DFT results

Calculations on a defect pair of a strontium-on-hafnium substitution and a sulfur-on-oxygen substitution (SrHf–SO) in monoclinic HfO₂ (charge -1, spin 1/2, on the O site with 3 Hf at a mean 2.08 Å, about C1 symmetry, nucleus: O with 4 Hf at 2.14 to 2.29 Å, 2.91 Å from the atom with the most spin) with DD-PBE0 on HSE06 geometries (remark: this charge is never the stable one) yield a ¹⁷O A_iso of -6.18 MHz, an axial component of the ¹⁷O hyperfine tensor, (A∥ − A_iso)/2 of -2.16 MHz, a nuclear quadrupole coupling constant of ¹⁷O of -1.02 MHz and a local spin population from Voronoi analysis of 0.013 electrons.

Calculations on a defect pair of an indium-on-gallium substitution and a beryllium-on-gallium substitution (InGa–BeGa) in β-Ga₂O₃ (charge +1, spin 1, on the Ga site with 4 O at a mean 1.84 Å and the Ga site with 6 O at a mean 2.00 Å, about C1 symmetry, nucleus: O with 1 Be at 1.73 Å and 2 Ga at 1.93 to 2.11 Å, 2.59 Å from the atom with the most spin) with PBEsol on HSE06 geometries yield a ¹⁷O A_iso of -16.5 MHz, an axial component of the ¹⁷O hyperfine tensor, (A∥ − A_iso)/2 of -42.3 MHz, a nuclear quadrupole coupling constant of ¹⁷O of -5.33 MHz and a local spin population from Voronoi analysis of 0.552 electrons.

With DD-PBE0 on HSE06 geometries, we obtain for a defect pair of a zirconium-on-yttrium substitution and a fluorine-on-oxygen substitution (ZrY–FO) in cubic Y₂O₃ [No. 206] (charge +1, spin 1/2, on the Y site with 6 O at a mean 2.28 Å, about C1 symmetry, nucleus: O with 4 Y at 2.24 to 2.31 Å, 4.19 Å from the atom with the most spin) a ¹⁷O A_iso of -9.01 MHz, an axial component of the ¹⁷O hyperfine tensor, (A∥ − A_iso)/2 of -2.87 MHz, a nuclear quadrupole coupling constant of ¹⁷O of -0.79 MHz and a local spin population from Voronoi analysis of 0.046 electrons.

With r2SCAN on HSE06 geometries, we obtain for a defect pair of copper at an interstitial site and a gallium-on-silicon substitution (Cuᵢ–Ga_Si) in quartz (SiO₂) [No. 154] (charge -1, spin 1/2, about C1 symmetry, nucleus: O with 1 Si at 1.60 Å, 1 Ga at 1.85 Å and 1 Cu at 1.96 Å, 1.96 Å from the atom with the most spin) (remark: this charge is never the stable one; in a test radical the isotropic part was over 25% off the all-electron value) a ¹⁷O A_iso of -50.9 MHz and an axial component of the ¹⁷O hyperfine tensor, (A∥ − A_iso)/2 of -4.38 MHz.

With r2SCAN on HSE06 geometries, we obtain for a defect pair of a gallium-on-aluminum substitution and a carbon-on-oxygen substitution (GaAl–CO) in alpha-Al₂O₃ [No. 167] (charge +1, spin 1/2, about C1 symmetry, nucleus: O with 4 Al at 1.85 to 2.17 Å, 2.5 Å from the atom with the most spin) (remark: this charge is never the stable one; in a test radical the isotropic part was over 25% off the all-electron value) a ¹⁷O A_iso of -31.2 MHz and an axial component of the ¹⁷O hyperfine tensor, (A∥ − A_iso)/2 of -10.1 MHz.

Calculations on Mo on Ti's site in tetragonal SrTiO3 [I4/mcm] (charge +1, spin 1/2, about C1 symmetry, nucleus: O with 1 Ti at 1.91 Å, 1 Mo at 2.02 Å and 2 Sr at 2.71 to 2.74 Å, 2.02 Å from the atom with the most spin) with r2SCAN on HSE06 geometries (remark: some of the distortion may be the host's own; in a test radical the isotropic part was over 25% off the all-electron value) yield a ¹⁷O A_iso of -0.59 MHz and an axial component of the ¹⁷O hyperfine tensor, (A∥ − A_iso)/2 of -3.16 MHz.

With r2SCAN on HSE06 geometries, we obtain for Co on Ti's site in anatase TiO2 [I41/amd] (charge +2, spin 3/2, about C1 symmetry, nucleus: O with 3 Ti at 1.91 to 2.00 Å, 4.19 Å from the atom with the most spin) (remark: a lower, rearranged state exists; in a test radical the isotropic part was over 25% off the all-electron value) a ¹⁷O A_iso of -2.50 MHz and an axial component of the ¹⁷O hyperfine tensor, (A∥ − A_iso)/2 of -1.96 MHz.

Calculations on a defect pair of a silicon-on-arsenic substitution and an oxygen-on-arsenic substitution (SiAs–OAs) in zincblende GaAs (charge -1, spin 1/2, about C1 symmetry, nucleus: O with 3 Ga at 1.98 to 2.04 Å, part of the defect, 3.05 Å from the atom with the most spin) with r2SCAN on HSE06 geometries (remark: this charge is never the stable one; in a test radical the isotropic part was over 25% off the all-electron value) yield a ¹⁷O A_iso of -120 MHz and an axial component of the ¹⁷O hyperfine tensor, (A∥ − A_iso)/2 of -6.66 MHz.

With DD-PBE0 on HSE06 geometries, we obtain for a defect pair of a titanium-on-zirconium substitution and a scandium-on-zirconium substitution (TiZr–ScZr) in monoclinic ZrO₂ [No. 14] (charge 0, spin 1/2, about C1 symmetry, nucleus: O with 3 Zr at 2.06 to 2.23 Å, 2.59 Å from the atom with the most spin) (remark: a lower, rearranged state exists) a ¹⁷O A_iso of -17.2 MHz, an axial component of the ¹⁷O hyperfine tensor, (A∥ − A_iso)/2 of -16.7 MHz, a nuclear quadrupole coupling constant of ¹⁷O of -2.07 MHz and a local spin population from Voronoi analysis of 0.099 electrons.

Calculations on a silver-on-germanium substitution (AgGe) in rutile GeO₂ (charge -1, spin 1, about D2h symmetry, nucleus: O with 3 Ge at 1.86 to 1.90 Å, 4.38 Å from the atom with the most spin, mean of 2 alike) with DD-PBE0 on HSE06 geometries yield a ¹⁷O A_iso of -6.81 MHz, an axial component of the ¹⁷O hyperfine tensor, (A∥ − A_iso)/2 of -1.37 MHz, a nuclear quadrupole coupling constant of ¹⁷O of 7.74 MHz and a local spin population from Voronoi analysis of 0.015 electrons.

With r2SCAN on HSE06 geometries, we obtain for a defect pair of a nitrogen-on-oxygen substitution and a boron-on-silicon substitution (NO–BSi) in zircon-type HfSiO₄ (charge +3, spin 1/2, about C1 symmetry, nucleus: O with 1 Si at 1.63 Å and 2 Hf at 2.10 to 2.39 Å, 2.81 Å from the atom with the most spin) (remark: in a test radical the isotropic part was over 25% off the all-electron value) a ¹⁷O A_iso of -6.91 MHz and an axial component of the ¹⁷O hyperfine tensor, (A∥ − A_iso)/2 of -2.70 MHz.

With DD-PBE0 on HSE06 geometries, we obtain for a defect pair of a nitrogen-on-oxygen substitution and an aluminum-on-zirconium substitution (NO–AlZr) in Hf1 O4 Zr1 [No. 7] (polar orthorhombic phase, Hf and Zr in alternate (001) planes, charge -1, spin 1/2, on the O site with 1 Hf and 2 Zr at a mean 2.11 Å, about C1 symmetry, nucleus: O with 2 Hf at 2.12 to 2.27 Å and 2 Zr at 2.14 to 2.28 Å, 2.91 Å from the atom with the most spin) a ¹⁷O A_iso of -6.49 MHz, an axial component of the ¹⁷O hyperfine tensor, (A∥ − A_iso)/2 of -3.07 MHz, a nuclear quadrupole coupling constant of ¹⁷O of -0.97 MHz and a local spin population from Voronoi analysis of 0.019 electrons.